Calculated properties

According to transition-state theory on rev-vdW-DF2 on r²SCAN+rVV10 geometries, one Ar atom in CaMgSi₂O₆ (amorphous) (remark: not checked against measurements; a learned potential made the glass; uncertain by an order of magnitude or more; a real film may be far more permeable; in some cells a lower path may be missing, or the top is approximate, as no saddle converged) has a log10 P (P in mol m⁻¹ s⁻¹ Pa⁻¹, dilute gas, 25 °C, median of 5 cells) of -56.1, a log10 P (P in mol m⁻¹ s⁻¹ Pa⁻¹, dilute gas, 200 °C, median of 5 cells) of -40.6, a log10 P (P in mol m⁻¹ s⁻¹ Pa⁻¹, dilute gas, 400 °C, median of 5 cells) of -32.8 and a log10 P (P in mol m⁻¹ s⁻¹ Pa⁻¹, dilute gas, 900 °C, median of 5 cells) of -24.9.
According to transition-state theory on r²SCAN on r²SCAN+rVV10 geometries, one H2O molecule in GeO₂ (amorphous) (remark: not checked against measurements; a learned potential made the glass; uncertain by an order of magnitude or more; a real film may be far more permeable; in some cells what the saddle joins is unconfirmed, or one of the path's saddles is unconfirmed, so the barrier may be too low, or a lower path may be missing, or the gas only turns or shifts at the saddle) has a log10 P (P in mol m⁻¹ s⁻¹ Pa⁻¹, dilute gas, 200 °C, median of 5 cells) of -16.6 and a log10 P (P in mol m⁻¹ s⁻¹ Pa⁻¹, dilute gas, 400 °C, median of 5 cells) of -16.1.